First-principles data

Formula  System  Functional  Remark  Zero-point energy of the transition state minus that of the reactant state, with hydrogen [eV]  ZPE correction to Ea,fwd with D in place of H [eV]  ZPE correction to the reverse activation energy (H) [eV]  ZPE(transition state) − ZPE(final state) for deuterium [eV]  ZPE correction to the reaction energy (H) [eV]  Zero-point energy correction to the reaction energy, with deuterium [eV]
O vacancy near the interface of HfO2/SiO2 on the Si(001) substrate  0.3 Å into the Si from interface 1, the upper (001) face of Si against SiO2, total charge +1, reaction: Si-H-Si → Si-Si + H on a nearby anion  DFT (r2SCAN)  one path at one site in one model; the products have a lower arrangement; only H's modes are counted; not checked against measurements  -0.039  -0.028  -0.162  -0.115  0.123  0.087